First-principles data

* zinc-blende Si0.5Ge0.5 (space group F-43m), silicon-site yttrium (Y_Si), an ordered alloy, charge 0, spin 1/2, about Cs symmetry, nucleus: Si with 4 Ge at 2.38 to 2.41 Å, 5.28 Å from the atom with the most spin, mean of 2 alike: PBEsol on HSE06 geometries (remark: sensitive to the k-mesh; the isotropic part lacks core polarization) isotropic ²⁹Si hyperfine coupling a -4.99 MHz, axial ²⁹Si hyperfine coupling b (A∥ = a + 2b) -0.65 MHz
* diamond cubic Si (space group Fd-3m), B on Si's site next to Se on Si's site, charge 0, spin 1/2, about Cs symmetry, nucleus: Si with 3 Si at 2.34 to 2.35 Å and 1 Se at 2.51 Å, 4.02 Å from the atom with the most spin: r2SCAN on HSE06 geometries (remark: probably depends on the cell's size; the isotropic part lacks core polarization) isotropic ²⁹Si hyperfine coupling a -26.4 MHz, axial ²⁹Si hyperfine coupling b (A∥ = a + 2b) -10.2 MHz
* 4H-SiC, hydrogen–titanium complex (H_i–Ti_Si), 4H polytype, charge 0, spin 1/2, on the quasi-cubic site of Si, about Cs symmetry, nucleus: Si with 4 C at 1.83 to 1.90 Å, 3.16 Å from the atom with the most spin, mean of 2 alike: HSE (remark: this charge is never the stable one; the isotropic part lacks core polarization) isotropic ²⁹Si hyperfine coupling a -10.1 MHz, axial ²⁹Si hyperfine coupling b (A∥ = a + 2b) -0.81 MHz
* β-Si3N4 (space group P6_3/m), silicon-site rhenium (Re_Si), charge +1, spin 1, about Cs symmetry, nucleus: Si with 4 N at 1.71 to 1.75 Å, 3.15 Å from the atom with the most spin: PBEsol on HSE06 geometries (remark: the isotropic part lacks core polarization) isotropic ²⁹Si hyperfine coupling a -10.9 MHz, axial ²⁹Si hyperfine coupling b (A∥ = a + 2b) -1.26 MHz
* ZrSiO4 (space group I41/amd), F on O's site next to La on Zr's site, charge -1, spin 1/2, about Cs symmetry, nucleus: Si with 4 O at 1.61 to 1.63 Å, 3.66 Å from the atom with the most spin, mean of 2 alike: DD-PBE0 on HSE06 geometries (remark: this charge is never the stable one; the isotropic part lacks core polarization) isotropic ²⁹Si hyperfine coupling a -0.49 MHz, axial ²⁹Si hyperfine coupling b (A∥ = a + 2b) -0.58 MHz
* ordered Hf0.5Zr0.5O2 (space group Pc), tungsten–silicon complex (W_Hf–Si_Hf), polar orthorhombic phase, Hf and Zr in alternate (001) planes, charge +1, spin 1/2, about C1 symmetry, nucleus: Si with 4 O at 1.64 to 1.69 Å, part of the defect, 4.15 Å from the atom with the most spin: DD-PBE0 on HSE06 geometries (remark: the isotropic part lacks core polarization) isotropic ²⁹Si hyperfine coupling a -0.04 MHz, axial ²⁹Si hyperfine coupling b (A∥ = a + 2b) -0.21 MHz
* α-Al2O3 (space group R-3c), silicon–carbon complex (Si_Al–C_O), charge +1, spin 1, about C1 symmetry, nucleus: Si with 5 O at 1.78 to 1.92 Å and 1 C at 1.83 Å, part of the defect, 1.83 Å from the atom with the most spin: r2SCAN on HSE06 geometries (remark: the isotropic part lacks core polarization) isotropic ²⁹Si hyperfine coupling a 38.3 MHz, axial ²⁹Si hyperfine coupling b (A∥ = a + 2b) -0.53 MHz
* zircon-type HfSiO4, yttrium–titanium complex (Y_Hf–Ti_Hf), charge 0, spin 1/2, about C1 symmetry, nucleus: Si with 4 O at 1.61 to 1.67 Å, 3.22 Å from the atom with the most spin: DD-PBE0 on HSE06 geometries (remark: the isotropic part lacks core polarization) isotropic ²⁹Si hyperfine coupling a 15.6 MHz, axial ²⁹Si hyperfine coupling b (A∥ = a + 2b) -0.68 MHz
* m-ZrO2, silicon–nitrogen complex (Si_Zr–N_O), charge 0, spin 1/2, on the O site with 4 Zr at a mean 2.21 Å, about C1 symmetry, nucleus: Si with 3 O at 1.65 to 1.70 Å and 1 N at 1.77 Å, part of the defect, 1.77 Å from the atom with the most spin: PBEsol on HSE06 geometries (remark: this charge is never the stable one; the isotropic part lacks core polarization) isotropic ²⁹Si hyperfine coupling a 33.8 MHz, axial ²⁹Si hyperfine coupling b (A∥ = a + 2b) 1.03 MHz
* alpha-quartz SiO2, hafnium–hafnium complex (Hf_Si–Hf_Si), charge -1, spin 1/2, about C1 symmetry, nucleus: Si with 4 O at 1.58 to 1.63 Å, 5.15 Å from the atom with the most spin: r2SCAN on HSE06 geometries (remark: the isotropic part lacks core polarization) isotropic ²⁹Si hyperfine coupling a -12.6 MHz, axial ²⁹Si hyperfine coupling b (A∥ = a + 2b) -0.84 MHz
* monoclinic HfO2 (space group P21/c), Si on Hf's site next to W on Hf's site, charge 0, spin 1, about C1 symmetry, nucleus: Si with 4 O at 1.65 to 1.72 Å, part of the defect, 3.65 Å from the atom with the most spin: PBEsol on HSE06 geometries (remark: the isotropic part lacks core polarization) isotropic ²⁹Si hyperfine coupling a -17.6 MHz, axial ²⁹Si hyperfine coupling b (A∥ = a + 2b) -0.69 MHz
* Si2N2O (space group Cmc2_1), phosphorus–fluorine complex (P_Si–F_O), charge -1, spin 1/2, about C1 symmetry, nucleus: Si with 1 O at 1.63 Å and 3 N at 1.70 to 1.73 Å, 4.7 Å from the atom with the most spin: HSE (remark: this charge is never the stable one; the isotropic part lacks core polarization) isotropic ²⁹Si hyperfine coupling a -45.7 MHz, axial ²⁹Si hyperfine coupling b (A∥ = a + 2b) -2.31 MHz
* cubic diamond (C), silicon–sulfur complex (Si_C–S_C), charge -1, spin 1/2, about Cs symmetry, nucleus: Si with 3 C at 1.72 to 1.73 Å and 1 S at 1.93 Å, part of the defect, 2.73 Å from the atom with the most spin: PBEsol on HSE06 geometries (remark: the isotropic part lacks core polarization) isotropic ²⁹Si hyperfine coupling a -36.8 MHz, axial ²⁹Si hyperfine coupling b (A∥ = a + 2b) -0.74 MHz